Computed values

* gaseous Zr(SiH3)(NMe2)3, name: tris(dimethylamido)(silyl)zirconium: G0W0@ωB97X-D3(BJ)//ωB97X-D3(BJ) (remark: not checked against measurements) binding energy of occupied level 7 (counted from the highest, with levels of like energy grouped) 14.0 eV, binding energy of occupied level 8 (counted from the highest, with levels of like energy grouped) 15.2 eV, binding energy of occupied level 9 (counted from the highest, with levels of like energy grouped) 15.5 eV, binding energy of occupied level 10 (counted from the highest, with levels of like energy grouped) 15.6 eV, binding energy of occupied level 11 (counted from the highest, with levels of like energy grouped) 16.1 eV, binding energy of occupied level 12 (counted from the highest, with levels of like energy grouped) 16.3 eV
* gaseous BH3(NCMe), name: (acetonitrile)trihydridoboron: G0W0@ωB97X-D3(BJ)//ωB97X-D3(BJ) (remark: not checked against measurements) binding energy of occupied level 7 (counted from the highest, with levels of like energy grouped) 26.1 eV, binding energy of occupied level 8 (counted from the highest, with levels of like energy grouped) 30.6 eV
* gaseous ScCp2Br, name: bromobis(cyclopentadienyl)scandium: G0W0@ωB97X-D3(BJ)//ωB97X-D3(BJ) (remark: not checked against measurements) binding energy of occupied level 7 (counted from the highest, with levels of like energy grouped) 13.1 eV, binding energy of occupied level 8 (counted from the highest, with levels of like energy grouped) 13.3 eV, binding energy of occupied level 9 (counted from the highest, with levels of like energy grouped) 13.9 eV, binding energy of occupied level 10 (counted from the highest, with levels of like energy grouped) 14.0 eV, binding energy of occupied level 11 (counted from the highest, with levels of like energy grouped) 17.7 eV, binding energy of occupied level 12 (counted from the highest, with levels of like energy grouped) 18.2 eV
* gaseous WO(NH2)2, name: diamidooxotungsten: G0W0@ωB97X-D3(BJ)//ωB97X-D3(BJ) (remark: not checked against measurements) binding energy of occupied level 7 (counted from the highest, with levels of like energy grouped) 14.5 eV, binding energy of occupied level 8 (counted from the highest, with levels of like energy grouped) 15.2 eV, binding energy of occupied level 9 (counted from the highest, with levels of like energy grouped) 17.3 eV, binding energy of occupied level 10 (counted from the highest, with levels of like energy grouped) 26.8 eV, binding energy of occupied level 11 (counted from the highest, with levels of like energy grouped) 27.6 eV
* gaseous ZrCl3(NCO), name: trichloro(isocyanato)zirconium: G0W0@ωB97X-D3(BJ)//ωB97X-D3(BJ) (remark: not checked against measurements) binding energy of occupied level 7 (counted from the highest, with levels of like energy grouped) 16.4 eV, binding energy of occupied level 8 (counted from the highest, with levels of like energy grouped) 16.8 eV, binding energy of occupied level 9 (counted from the highest, with levels of like energy grouped) 18.2 eV, binding energy of occupied level 10 (counted from the highest, with levels of like energy grouped) 24.8 eV, binding energy of occupied level 11 (counted from the highest, with levels of like energy grouped) 29.0 eV, binding energy of occupied level 12 (counted from the highest, with levels of like energy grouped) 34.6 eV
* gaseous V(NH2), name: amidovanadium: G0W0@ωB97X-D3(BJ)//ωB97X-D3(BJ) (remark: not checked against measurements) binding energy of occupied level 7 (counted from the highest, with levels of like energy grouped) 25.1 eV
* gaseous TiCpH3, name: (cyclopentadienyl)trihydridotitanium: G0W0@ωB97X-D3(BJ)//ωB97X-D3(BJ) (remark: not checked against measurements) binding energy of occupied level 7 (counted from the highest, with levels of like energy grouped) 18.2 eV, binding energy of occupied level 8 (counted from the highest, with levels of like energy grouped) 18.6 eV, binding energy of occupied level 9 (counted from the highest, with levels of like energy grouped) 23.2 eV, binding energy of occupied level 10 (counted from the highest, with levels of like energy grouped) 27.7 eV
* gaseous HfCl2Br, name: bromodichlorohafnium: G0W0@ωB97X-D3(BJ)//ωB97X-D3(BJ) (remark: not checked against measurements) binding energy of occupied level 7 (counted from the highest, with levels of like energy grouped) 13.3 eV, binding energy of occupied level 8 (counted from the highest, with levels of like energy grouped) 14.0 eV, binding energy of occupied level 9 (counted from the highest, with levels of like energy grouped) 23.9 eV, binding energy of occupied level 10 (counted from the highest, with levels of like energy grouped) 24.9 eV
* gaseous BFBr2, name: dibromofluoroborane: G0W0@ωB97X-D3(BJ)//ωB97X-D3(BJ) binding energy of occupied level 7 (counted from the highest, with levels of like energy grouped) 17.3 eV, binding energy of occupied level 8 (counted from the highest, with levels of like energy grouped) 17.5 eV, binding energy of occupied level 9 (counted from the highest, with levels of like energy grouped) 19.9 eV
* gaseous SO, name: sulfur monoxide: G0W0@ωB97X-D3(BJ)//ωB97X-D3(BJ) (remark: not checked against measurements) binding energy of occupied level 7 (counted from the highest, with levels of like energy grouped) 22.1 eV, binding energy of occupied level 8 (counted from the highest, with levels of like energy grouped) 32.1 eV, binding energy of occupied level 9 (counted from the highest, with levels of like energy grouped) 33.5 eV
* gaseous Fe(chd)(CO)3, name: tricarbonyl(1,3-cyclohexadiene)iron: G0W0@ωB97X-D3(BJ)//ωB97X-D3(BJ) (remark: not checked against measurements) binding energy of occupied level 7 (counted from the highest, with levels of like energy grouped) 12.1 eV, binding energy of occupied level 8 (counted from the highest, with levels of like energy grouped) 12.8 eV, binding energy of occupied level 9 (counted from the highest, with levels of like energy grouped) 13.9 eV, binding energy of occupied level 10 (counted from the highest, with levels of like energy grouped) 14.3 eV, binding energy of occupied level 11 (counted from the highest, with levels of like energy grouped) 14.5 eV, binding energy of occupied level 12 (counted from the highest, with levels of like energy grouped) 14.7 eV
* gaseous MoCl3Br2, name: dibromotrichloromolybdenum: G0W0@ωB97X-D3(BJ)//ωB97X-D3(BJ) (remark: not checked against measurements) binding energy of occupied level 7 (counted from the highest, with levels of like energy grouped) 11.4 eV, binding energy of occupied level 8 (counted from the highest, with levels of like energy grouped) 11.7 eV, binding energy of occupied level 9 (counted from the highest, with levels of like energy grouped) 12.4 eV, binding energy of occupied level 10 (counted from the highest, with levels of like energy grouped) 12.9 eV, binding energy of occupied level 11 (counted from the highest, with levels of like energy grouped) 13.3 eV, binding energy of occupied level 12 (counted from the highest, with levels of like energy grouped) 13.4 eV
* gaseous SnMeCl2, name: dichloro(methyl)tin: G0W0@ωB97X-D3(BJ)//ωB97X-D3(BJ) (remark: not checked against measurements) binding energy of occupied level 7 (counted from the highest, with levels of like energy grouped) 13.0 eV, binding energy of occupied level 8 (counted from the highest, with levels of like energy grouped) 15.1 eV, binding energy of occupied level 9 (counted from the highest, with levels of like energy grouped) 15.8 eV, binding energy of occupied level 10 (counted from the highest, with levels of like energy grouped) 16.3 eV, binding energy of occupied level 11 (counted from the highest, with levels of like energy grouped) 23.1 eV, binding energy of occupied level 12 (counted from the highest, with levels of like energy grouped) 24.5 eV
* gaseous SiMe3(NHSiMe3), name: hexamethyldisilazane (HMDS): G0W0@ωB97X-D3(BJ)//ωB97X-D3(BJ) binding energy of occupied level 7 (counted from the highest, with levels of like energy grouped) 14.3 eV, binding energy of occupied level 8 (counted from the highest, with levels of like energy grouped) 14.5 eV, binding energy of occupied level 9 (counted from the highest, with levels of like energy grouped) 14.8 eV, binding energy of occupied level 10 (counted from the highest, with levels of like energy grouped) 16.4 eV, binding energy of occupied level 11 (counted from the highest, with levels of like energy grouped) 16.4 eV
* gaseous Fe(allyl), name: (allyl)iron: G0W0@ωB97X-D3(BJ)//ωB97X-D3(BJ) (remark: not checked against measurements; a ground state's spin is unsure) binding energy of occupied level 7 (counted from the highest, with levels of like energy grouped) 11.9 eV, binding energy of occupied level 8 (counted from the highest, with levels of like energy grouped) 12.4 eV, binding energy of occupied level 9 (counted from the highest, with levels of like energy grouped) 12.6 eV, binding energy of occupied level 10 (counted from the highest, with levels of like energy grouped) 12.7 eV, binding energy of occupied level 11 (counted from the highest, with levels of like energy grouped) 12.8 eV, binding energy of occupied level 12 (counted from the highest, with levels of like energy grouped) 13.4 eV
* gaseous SiH(OMe)2, name: hydridodimethoxosilicon: G0W0@ωB97X-D3(BJ)//ωB97X-D3(BJ) (remark: not checked against measurements) binding energy of occupied level 7 (counted from the highest, with levels of like energy grouped) 12.5 eV, binding energy of occupied level 8 (counted from the highest, with levels of like energy grouped) 13.6 eV, binding energy of occupied level 9 (counted from the highest, with levels of like energy grouped) 14.1 eV, binding energy of occupied level 10 (counted from the highest, with levels of like energy grouped) 15.4 eV, binding energy of occupied level 11 (counted from the highest, with levels of like energy grouped) 15.8 eV, binding energy of occupied level 12 (counted from the highest, with levels of like energy grouped) 16.1 eV
* gaseous Cr(CO)5(PF3), name: pentacarbonyl(trifluorophosphine)chromium: G0W0@ωB97X-D3(BJ)//ωB97X-D3(BJ) (remark: not checked against measurements) binding energy of occupied level 7 (counted from the highest, with levels of like energy grouped) 16.0 eV, binding energy of occupied level 8 (counted from the highest, with levels of like energy grouped) 16.0 eV, binding energy of occupied level 9 (counted from the highest, with levels of like energy grouped) 16.4 eV, binding energy of occupied level 10 (counted from the highest, with levels of like energy grouped) 17.0 eV, binding energy of occupied level 11 (counted from the highest, with levels of like energy grouped) 17.6 eV, binding energy of occupied level 12 (counted from the highest, with levels of like energy grouped) 18.7 eV
* gaseous AsO, name: arsenic monoxide: G0W0@ωB97X-D3(BJ)//ωB97X-D3(BJ) (remark: not checked against measurements) binding energy of occupied level 7 (counted from the highest, with levels of like energy grouped) 29.6 eV
* gaseous ReI3, name: rhenium triiodide: G0W0@ωB97X-D3(BJ)//ωB97X-D3(BJ) (remark: not checked against measurements) binding energy of occupied level 7 (counted from the highest, with levels of like energy grouped) 10.2 eV, binding energy of occupied level 8 (counted from the highest, with levels of like energy grouped) 10.5 eV, binding energy of occupied level 9 (counted from the highest, with levels of like energy grouped) 10.5 eV, binding energy of occupied level 10 (counted from the highest, with levels of like energy grouped) 10.7 eV, binding energy of occupied level 11 (counted from the highest, with levels of like energy grouped) 10.7 eV, binding energy of occupied level 12 (counted from the highest, with levels of like energy grouped) 11.0 eV
* gaseous VO(NH2)3, name: triamidooxovanadium: G0W0@ωB97X-D3(BJ)//ωB97X-D3(BJ) (remark: not checked against measurements) binding energy of occupied level 7 (counted from the highest, with levels of like energy grouped) 16.4 eV, binding energy of occupied level 8 (counted from the highest, with levels of like energy grouped) 25.9 eV, binding energy of occupied level 9 (counted from the highest, with levels of like energy grouped) 27.4 eV